First-principles data

* antifluorite Li2Te (Fm-3m), pressure: 4.5 GPa: PET-OMat-S (machine-learned potential) mean lattice thermal conductivity at 300 K 12.24 W/(m K), mean lattice thermal conductivity at 300 K with a single isotope of each element 13.14 W/(m K)